Simulation summary

We ran ωB97M-V/SMD//B3LYP-D4 on the second intermediate in the aqueous cleavage of the In-O bond of In(OH)2(H2O)-OSi(OH)3 (a cluster model of a silicate of In) by HF with H3O⁺ (3 further explicit waters, etchant at 1 mol/L, its parts already together, a path on which the metal first binds the new group; at this point: with the bond whole and a new group other than water on the metal) and found that its Wiberg bond index of the In–O bond to the leaving group is 0.27, its q_IAO(central In) is 1.64 e, its charge of the departing O atom in the intrinsic atomic orbital basis is -0.88 e and its Wiberg index of the In–F bond just formed is 0.40.